Computed values

compound	system	functional	distance from the Ti solute to the nearest Rh atom [Å]	distance from the Ti solute to the nearest Al atom [Å]	Ti solute Voronoi volume [Å³]
Al-substituting Ti at the [001] symmetric tilt Σ5 (310) grain boundary in CsCl-type RhAl	most stable site, one solute atom per 0.84 nm²	r²SCAN	2.47	2.96	14.6